Computed values

## SnAl2IBr5 (space group P1, #1)
PBEsol+D3(BJ) results
remark: doubtful: it includes the strain energy of another functional's geometry
mixing enthalpy with respect to R3 Al2SnI6 and R3 Al2SnBr6: 3.291 meV/atom